Relaxed structures from a DFT study of the etch step (*O)Si(OH)3 + H2O(g) → *OH + Si(OH)4(g) (H2O breaking the last Si-O back bond, with a neighbouring group of the surface as the proton's relay; once the site has reacted with 2 H2O) on amorphous SiO2 with 1.4 free OH per nm²

They can include metastable forms, forms that only their symmetry keeps from distorting, and reference structures, such as a clean host or a free molecule. Many lattices were held, and may come from another functional. Learned potentials proposed many of the starting structures, and made any amorphous part.

A slab (10 H, 57 O and 28 Si atoms), relaxed in r2SCAN+rVV10 with the first 34 atoms held:
95
Lattice="12.0481 0 0 -0.1842 12.0409 0 0 0 25" pbc="T T F"
H 6.495 8.504 6
H 1.397 2.37 6.221
H 5.891 4.253 6.189
H 11.44 11.547 6.235
O 0.269 11.591 6.618
O 0.771 2.226 6.933
O 8.161 3.645 7.092
H 10.633 4.226 7.212
Si 6.606 3.958 7.436
Si 6.571 8.685 7.449
Si 0.771 0.764 7.654
O 7.192 10.182 7.744
H 2.94 4.14 7.884
Si 9.444 3.98 8.027
O 5.941 2.668 8.148
O 7.549 7.546 8.092
O 5.076 8.57 8.086
O 2.237 0.405 8.21
O 6.488 5.182 8.481
O 9.145 0.083 8.704
O 11.695 0.874 8.784
O 9.067 5.368 8.81
O 3.884 10.753 8.875
O 9.703 2.679 8.951
Si 7.654 6.183 8.968
Si 7.948 10.878 9.001
Si 3.326 0.06 9.347
Si 10.2 1.178 9.301
Si 4.285 9.267 9.312
O 8.806 9.659 9.647
O 2.968 8.441 9.835
O 6.863 11.426 10.101
O 5.329 9.28 10.562
O 2.308 11.819 10.685
Si 2.932 4.278 9.357
O 2.96 5.876 9.491
O 4.484 1.151 9.654
Si 5.333 2.525 9.652
O 4.313 3.718 9.995
O 1.717 3.597 10.222
O 7.34 6.447 10.525
Si 2.844 7.027 10.592
O 6.521 2.672 10.768
O 10.339 1.027 10.883
Si 9.213 9.525 11.24
O 1.414 6.809 11.327
O 4.149 7.035 11.574
O 9.091 3.184 11.651
O 9.042 8.001 11.734
O 10.661 10.086 11.668
Si 7.078 11.548 11.678
Si 1.322 3.28 11.784
Si 7.628 2.538 11.935
O 11.759 3.06 11.894
Si 5.023 8.376 11.914
Si 10.388 2.219 11.978
Si 7.733 7.077 11.957
O 7.911 0.943 12.087
O 8.132 10.405 12.053
Si 2.057 0.264 12.186
O 2.082 1.908 12.257
O 6.454 7.92 12.508
O 0.351 11.857 12.538
O 5.772 11.521 12.619
O 1.707 4.599 12.688
Si 1.217 6.169 12.817
O 4.14 9.255 12.922
Si 11.398 10.663 13.009
O 8.183 5.98 13.062
H 7.615 5.241 13.317
O 2.88 11.607 13.265
O 10.167 1.464 13.371
O 7.208 3.085 13.413
O 11.782 6.204 13.467
O 0.288 9.459 13.553
O 2.038 7.268 13.719
Si 3.596 10.33 13.996
O 10.265 11.192 14.108
Si 9.281 0.336 14.211
Si 6.086 11.727 14.232
H 9.257 6.683 14.393
O 7.704 11.422 14.358
Si 1.302 8.547 14.454
O 6.082 1.198 14.784
Si 7.268 2.318 14.877
O 2.501 9.549 14.927
O 4.892 10.828 14.878
Si 11.392 6.608 15.034
O 9.849 7.059 15.067
O 8.665 1.526 15.228
O 0.326 7.829 15.535
O 6.988 3.494 15.938
H 11.13 4.631 16.043
O 11.743 5.368 16.022
H 7.148 3.332 16.869

A slab (10 H, 57 O and 28 Si atoms), relaxed in r2SCAN+rVV10 with the first 34 atoms held:
95
Lattice="12.0481 0 0 -0.1842 12.0409 0 0 0 25" pbc="T T F"
H 6.495 8.504 6
H 1.397 2.37 6.221
H 5.891 4.253 6.189
H 11.44 11.547 6.235
O 0.269 11.591 6.618
O 0.771 2.226 6.933
O 8.161 3.645 7.092
H 10.633 4.226 7.212
Si 6.606 3.958 7.436
Si 6.571 8.685 7.449
Si 0.771 0.764 7.654
O 7.192 10.182 7.744
H 2.94 4.14 7.884
Si 9.444 3.98 8.027
O 5.941 2.668 8.148
O 7.549 7.546 8.092
O 5.076 8.57 8.086
O 2.237 0.405 8.21
O 6.488 5.182 8.481
O 9.145 0.083 8.704
O 11.695 0.874 8.784
O 9.067 5.368 8.81
O 3.884 10.753 8.875
O 9.703 2.679 8.951
Si 7.654 6.183 8.968
Si 7.948 10.878 9.001
Si 3.326 0.06 9.347
Si 10.2 1.178 9.301
Si 4.285 9.267 9.312
O 8.806 9.659 9.647
O 2.968 8.441 9.835
O 6.863 11.426 10.101
O 5.329 9.28 10.562
O 2.308 11.819 10.685
Si 2.928 4.274 9.359
O 2.958 5.872 9.49
O 4.486 1.15 9.654
Si 5.336 2.525 9.658
O 4.309 3.714 9.994
O 1.711 3.598 10.229
O 7.345 6.441 10.522
Si 2.853 7.025 10.59
O 6.515 2.677 10.786
O 10.335 1.052 10.884
Si 9.211 9.525 11.237
O 1.425 6.811 11.331
O 4.164 7.028 11.566
O 9.072 3.212 11.72
O 9.051 7.995 11.708
O 10.654 10.096 11.67
Si 7.079 11.544 11.679
Si 1.312 3.276 11.79
O 11.746 3.066 11.907
Si 7.74 7.074 11.95
Si 5.037 8.368 11.913
O 7.935 0.931 12.044
Si 10.376 2.22 12.001
Si 7.604 2.518 11.971
O 8.116 10.383 12.051
Si 2.059 0.259 12.189
O 2.074 1.905 12.26
O 6.471 7.917 12.514
O 0.354 11.851 12.541
O 5.779 11.54 12.632
O 1.696 4.595 12.695
H 8.61 5.177 12.764
Si 1.214 6.166 12.814
O 4.142 9.241 12.916
Si 11.403 10.656 13.011
O 8.096 5.942 13.059
O 2.885 11.597 13.264
O 10.161 1.438 13.376
O 11.764 6.218 13.435
O 7.185 2.986 13.462
O 0.303 9.445 13.526
O 2.035 7.247 13.734
Si 3.602 10.316 13.991
O 10.287 11.173 14.129
Si 9.3 0.312 14.24
O 7.719 11.401 14.344
Si 6.098 11.705 14.252
Si 1.303 8.542 14.448
H 9.162 6.808 14.455
O 6.095 1.145 14.872
Si 7.289 2.262 14.946
O 9.835 7.303 14.949
O 2.504 9.536 14.923
O 4.903 10.789 14.874
Si 11.318 6.673 14.963
O 8.692 1.479 15.27
O 0.303 7.834 15.518
O 11.464 5.316 15.84
H 6.44 4.054 15.961
O 7.086 3.358 16.103
H 11.134 5.312 16.74

A slab (10 H, 57 O and 28 Si atoms), relaxed in r2SCAN+rVV10 with the first 34 atoms held:
95
Lattice="12.0481 0 0 -0.1842 12.0409 0 0 0 25" pbc="T T F"
H 6.495 8.504 6
H 1.397 2.37 6.221
H 5.891 4.253 6.189
H 11.44 11.547 6.235
O 0.269 11.591 6.618
O 0.771 2.226 6.933
O 8.161 3.645 7.092
H 10.633 4.226 7.212
Si 6.606 3.958 7.436
Si 6.571 8.685 7.449
Si 0.771 0.764 7.654
O 7.192 10.182 7.744
H 2.94 4.14 7.884
Si 9.444 3.98 8.027
O 5.941 2.668 8.148
O 7.549 7.546 8.092
O 5.076 8.57 8.086
O 2.237 0.405 8.21
O 6.488 5.182 8.481
O 9.145 0.083 8.704
O 11.695 0.874 8.784
O 9.067 5.368 8.81
O 3.884 10.753 8.875
O 9.703 2.679 8.951
Si 7.654 6.183 8.968
Si 7.948 10.878 9.001
Si 3.326 0.06 9.347
Si 10.2 1.178 9.301
Si 4.285 9.267 9.312
O 8.806 9.659 9.647
O 2.968 8.441 9.835
O 6.863 11.426 10.101
O 5.329 9.28 10.562
O 2.308 11.819 10.685
Si 2.932 4.275 9.358
O 2.959 5.874 9.491
O 4.485 1.151 9.654
Si 5.338 2.524 9.659
O 4.312 3.714 9.994
O 1.714 3.601 10.229
O 7.343 6.44 10.521
Si 2.852 7.026 10.592
O 6.515 2.672 10.789
O 10.343 1.057 10.883
Si 9.207 9.526 11.239
O 1.422 6.809 11.331
O 4.161 7.03 11.568
O 9.072 3.216 11.714
O 9.052 7.994 11.707
O 10.648 10.1 11.673
Si 7.078 11.546 11.68
Si 1.314 3.279 11.788
O 11.747 3.078 11.906
Si 7.742 7.071 11.948
Si 5.039 8.367 11.914
O 7.95 0.929 12.034
Si 10.378 2.229 11.996
Si 7.608 2.514 11.973
O 8.105 10.376 12.053
Si 2.059 0.259 12.188
O 2.07 1.905 12.26
O 6.472 7.911 12.513
O 0.356 11.848 12.543
O 5.777 11.561 12.632
O 1.7 4.595 12.699
H 8.611 5.163 12.734
Si 1.216 6.167 12.816
O 4.148 9.246 12.915
O 8.12 5.937 13.047
Si 11.398 10.659 13.014
O 2.887 11.601 13.263
O 10.167 1.452 13.376
O 7.199 2.974 13.466
O 11.776 6.202 13.464
O 0.29 9.444 13.537
O 2.038 7.252 13.73
Si 3.606 10.321 13.989
O 10.283 11.185 14.128
Si 9.3 0.328 14.238
O 7.718 11.42 14.34
Si 6.095 11.72 14.254
H 9.186 6.784 14.379
Si 1.305 8.545 14.447
O 6.086 1.153 14.888
O 9.827 7.249 14.942
O 2.504 9.542 14.918
O 4.904 10.796 14.872
Si 7.277 2.267 14.958
Si 11.321 6.668 14.995
O 8.697 1.494 15.271
O 0.321 7.826 15.527
O 11.359 5.39 15.995
O 6.948 3.345 16.1
H 0.161 5.074 16.308
H 7.664 3.862 16.475
